Computed values

SnGeS4 (P2/m) (+2.25% shear strain between [010] and [001]) was studied in LDA, where its strain energy equals 1.797 meV per atom and its shear stress equals 1.281 GPa.